DFT results

Calculations on AlMoO$_{6}$V in No. 102 with r²SCAN+U yield a band gap pressure coefficient of -3.4 meV/GPa, a calculated band gap volume deformation potential of 0.85 eV, a calculated volume deformation potential of the minimum direct band gap of 0.88 eV, a normalized volume derivative of the magnetic moment, (V/M)(dM/dV) of 0.59 and a bulk modulus (K) of 251 GPa. With r²SCAN+rVV10, we obtain for Sr2CaPt in Cmcm an elastic stiffness constant C$_{11}$ of 53.4 GPa, an elastic stiffness constant C$_{12}$ of 15.6 GPa, an elastic stiffness constant C$_{13}$ of 19.2 GPa, an elastic stiffness constant C$_{22}$ of 37.1 GPa, an elastic stiffness constant C$_{23}$ of 9.4 GPa and an elastic stiffness constant C$_{33}$ of 43.6 GPa. With r²SCAN, we obtain for AsFMgSr in No. 129 a band gap pressure coefficient of -3.0 meV/GPa, a calculated band gap volume deformation potential of 0.16 eV, a calculated volume deformation potential of the minimum direct band gap of 0.18 eV and a bulk modulus (K) of 52.0 GPa. With r²SCAN+U+rVV10 shifted to the HSE06 gap, we obtain for Br$_{8}$Co$_{2}$CsPd in No. 148 a calculated absorption onset energy minus bandgap of 0.17 eV, a lowest photon energy with direct absorption coefficient α$_{dir}$ ≥ 10 μm⁻¹ of 1.79 eV, an optical absorption coefficient for vertical transitions at a wavelength of 589 nm of 16 per μm and a limiting efficiency of a 0.5-micrometre-thick solar cell based on the direct absorption spectrum of 25.6 %. With r²SCAN+rVV10, we obtain for HgGeS3 in P-1 a conduction-band density-of-states effective mass of 1.6 m_e, an effective conduction band density of states (300 K) of 5.3e+19 cm^-3, an energy distance from the lowest conduction band to the next of 0.42 eV, a hole effective mass m$_{p}$* of 2.0 m_e, a m$_{dh}$* of 3.5 m_e and a N$_{V}$ (300 K) of 1.7e+20 cm^-3. Calculations on Ca$_{2}$CuGa$_{3}$Pt$_{4}$ in No. 115 with r²SCAN yield an unsigned quadrupole coupling constant (QCC) of Cu of 1.89 MHz and a highest-frequency Cu NQR line of 0.945 MHz. Calculations on Ba$_{2}$CaF$_{2}$O$_{2}$ in No. 139 with r²SCAN yield an average Ba Bader charge of 1.57 e, an average Ca Bader charge of 1.53 e, an average O Bader charge of -1.47 e and an average F Bader charge of -0.88 e. Calculations on the 121Sb Mössbauer spectrum of HgNa$_{2}$Sb$_{2}$Sr in No. 26 with r²SCAN+rVV10 yield an average isomer shift relative to InSb of 0.63 mm/s. Calculations on Br$_{5}$LiPa in No. 15 with r²SCAN+rVV10 yield a maximum local spin magnetic moment μ$_{spin}$ within a sphere of 0.97 Bohr magnetons, a mean spin-splitting energy over the uppermost 1 eV of the occupied bands of 0.000 eV, an average spin splitting within 1 eV above the conduction band minimum of 0.006 eV and an energy of the most stable non-altermagnetic spin configuration with respect to the most stable altermagnetic one of 0.0 meV per magnetic atom. Calculations on V2CoNi in P4/mmm with r²SCAN yield a vanadium electric field gradient (V$_{zz}$) of 1.06 ×10²¹ V/m², a V-site field-gradient asymmetry parameter of 0.07, an unsigned quadrupole coupling constant (QCC) of V of 1.33 MHz, a highest-frequency V NQR line of 0.284 MHz, a cobalt electric field gradient (V$_{zz}$) of 0.22 ×10²¹ V/m² and a Co-site field-gradient asymmetry parameter of 0.00. With r²SCAN+rVV10, we obtain for BaCe$_{3}$S$_{6}$ in No. 11 a μ_0M_s of 0.088 T and a P(E$_{F}$) of 100 %. Calculations on RaCrN3 in P21/m with r²SCAN yield a shortest N–N distance of 1.29 angstrom, a d$_{NN}$(Cr–N) of 1.77 angstrom and a d$_{NN}$(Ra–N) of 2.90 angstrom.